At the AMSET without the carriers' screening of phonons (r²SCAN's bands fitted to HSE06's, with spin-orbit coupling) level, chalcopyrite LiAlTe2 shows a share of polar phonons in the pure crystal's scattering of electrons at 300 K of 95 %, a ratio of the best axis's peak power factor with electrons at 300 K by AMSET to the worst axis's at that doping of 1.4, a peak power factor with electrons at 300 K by AMSET along the best axis of 11.3 μW/(cm K²), a conductivity with 10¹⁹ electrons per cm³ at 300 K by AMSET of 100 S/cm and a mobility with 10¹⁹ electrons per cm³ at 300 K by AMSET of 62 cm²/(V s).